Simulation summary

At the r2SCAN level, interstitial F at the coincidence interface of Si-terminated CoSi2(111) with N-terminated wurtzite AlN(000-1) (one solute atom per 1.10 nm², matched at 9:13 surface cells, rotated by 13.9°, AlN strained by 0.7% and 0.7%) (remark: not checked against measurements; an idealized interface, with no sites tried inside the AlN; a lower, rearranged form isn't counted; a lower, rearranged form on a fracture surface isn't counted; the conductor would break within itself first; includes a transfer of charge that parted faces wouldn't have) shows a free-surface segregation energy from its most stable form, which pushes one Co off its site into an interstice, in bulk CoSi2 (negative if bound) (solute on the AlN fracture surface) of -1.83 eV.
At the r2SCAN level, interstitial C at the coincidence interface of Si-terminated CoSi2(111) with β-Si3N4(0001) (interfacial solute density of one atom per 0.49 nm², 4:1 surface cells in coincidence at 0°, Si3N4 side strained by -1.2% and -1.2%) (remark: not checked against measurements; an idealized interface, with no sites tried inside the Si3N4; it's nearly two separate defects in one place; depends on the coverage, as the cell is narrow; the fracture surfaces are metastable) shows a free-surface segregation energy from its most stable form, which pushes one Co off its site into an interstice, in bulk CoSi2 (negative if bound) (solute on the CoSi2 fracture surface) of -0.61 eV.